Relaxed structures from a DFT study of CH2CHCH adsorbed on Al/Ir-terminated IrAl(110) precovered with 3.9 Al per nm²

They can include metastable forms and reference structures, such as a clean host or a free molecule. Learned potentials proposed many of the starting structures, and made any amorphous part.

A slab (Al36C3H4Ir32), relaxed in rev-vdW-DF2 with the first 32 atoms held:
75
Lattice="10.4141 0 0 -3.4714 9.8185 0 0 0 25" pbc="T T F"
Ir 0.868 1.227 6
Al 3.471 1.227 6
Ir 6.075 1.227 6
Al 8.678 1.227 6
Al 0 3.682 6
Ir 2.603 3.682 6
Al 5.207 3.682 6
Ir 7.81 3.682 6
Ir -0.868 6.136 6
Al 1.736 6.136 6
Ir 4.339 6.136 6
Al 6.943 6.136 6
Al -1.736 8.591 6
Ir 0.868 8.591 6
Al 3.471 8.591 6
Ir 6.075 8.591 6
Al 0 0 8.126
Ir 2.603 0 8.126
Al 5.207 0 8.126
Ir 7.81 0 8.126
Ir -0.868 2.455 8.126
Al 1.736 2.455 8.126
Ir 4.339 2.455 8.126
Al 6.943 2.455 8.126
Al -1.736 4.909 8.126
Ir 0.868 4.909 8.126
Al 3.471 4.909 8.126
Ir 6.075 4.909 8.126
Ir -2.603 7.364 8.126
Al 0 7.364 8.126
Ir 2.603 7.364 8.126
Al 5.207 7.364 8.126
Ir 0.878 1.238 10.216
Ir 6.057 1.224 10.231
Al -0.006 3.676 10.244
Ir 2.598 3.669 10.231
Ir 7.803 3.7 10.224
Ir -0.864 6.119 10.225
Ir 4.348 6.148 10.231
Al 6.949 6.144 10.249
Ir 0.884 8.596 10.231
Ir 6.065 8.58 10.215
Al 3.464 1.216 10.258
Al 8.673 1.229 10.281
Al 5.208 3.68 10.281
Al 1.737 6.136 10.278
Al -1.731 8.591 10.283
Al 3.478 8.602 10.253
Ir -0.869 2.466 12.344
Al 3.473 4.907 12.312
Al -0.006 7.364 12.347
Al -3.459 9.81 12.328
Ir 7.812 0.005 12.372
Ir 4.322 2.435 12.376
Al 6.964 2.444 12.369
Ir 0.859 4.881 12.368
Ir 6.087 4.933 12.373
Ir -2.594 7.356 12.357
Ir 2.627 7.381 12.372
Ir -0.864 9.804 12.384
Al 5.209 -0.001 12.581
Al 1.706 2.407 12.598
Al -1.734 4.909 12.579
Al 5.242 7.408 12.589
Al 5.182 3.702 14.249
Al 1.761 6.115 14.246
Al 8.824 1.15 14.3
Al -1.758 8.579 14.322
H 6.102 8.416 15.673
C 9.999 0.673 15.765
C 6.846 9.177 15.955
H 0.35 1.41 16.06
C -2.233 8.642 16.283
H -2.229 7.645 16.742
H -1.581 9.348 16.817

A slab (Al36C3H4Ir32), relaxed in rev-vdW-DF2 with the first 32 atoms held:
75
Lattice="10.4141 0 0 -3.4714 9.8185 0 0 0 25" pbc="T T F"
Ir 0.868 1.227 6
Al 3.471 1.227 6
Ir 6.075 1.227 6
Al 8.678 1.227 6
Al 0 3.682 6
Ir 2.603 3.682 6
Al 5.207 3.682 6
Ir 7.81 3.682 6
Ir -0.868 6.136 6
Al 1.736 6.136 6
Ir 4.339 6.136 6
Al 6.943 6.136 6
Al -1.736 8.591 6
Ir 0.868 8.591 6
Al 3.471 8.591 6
Ir 6.075 8.591 6
Al 0 0 8.126
Ir 2.603 0 8.126
Al 5.207 0 8.126
Ir 7.81 0 8.126
Ir -0.868 2.455 8.126
Al 1.736 2.455 8.126
Ir 4.339 2.455 8.126
Al 6.943 2.455 8.126
Al -1.736 4.909 8.126
Ir 0.868 4.909 8.126
Al 3.471 4.909 8.126
Ir 6.075 4.909 8.126
Ir -2.603 7.364 8.126
Al 0 7.364 8.126
Ir 2.603 7.364 8.126
Al 5.207 7.364 8.126
Ir 0.869 1.243 10.237
Ir 6.066 1.217 10.231
Ir 2.603 3.666 10.236
Ir 7.82 3.692 10.231
Ir -0.876 6.118 10.209
Ir 4.356 6.136 10.226
Al 6.944 6.144 10.244
Ir 0.877 8.608 10.21
Al 3.471 8.585 10.245
Ir 6.056 8.593 10.224
Al 3.461 1.217 10.262
Al 8.682 1.228 10.282
Al 0.009 3.691 10.261
Al 5.204 3.681 10.281
Al 1.74 6.129 10.281
Al -1.741 8.598 10.281
Al 6.943 2.455 12.308
Al -0.001 7.362 12.271
Ir 2.614 7.368 12.348
Ir 7.799 7.36 12.34
Ir 4.326 2.431 12.378
Ir -0.855 2.479 12.378
Ir 0.874 4.921 12.393
Al 3.456 4.925 12.372
Ir 6.093 4.928 12.369
Al -3.455 9.799 12.376
Ir -0.876 9.802 12.392
Ir 4.322 9.801 12.373
Al 1.736 2.453 12.585
Al -1.709 4.951 12.609
Al 5.209 7.364 12.578
Al 1.709 9.781 12.592
Al 5.248 3.66 14.249
Al 8.64 1.254 14.251
Al 1.602 6.282 14.309
Al -1.586 8.429 14.319
H 1.413 8.164 15.833
C -1.34 7.566 16.047
C 1.177 7.114 16.087
C -0.23 6.96 16.541
H -2.278 7.287 16.55
H 1.896 6.791 16.856
H -0.362 6.241 17.363
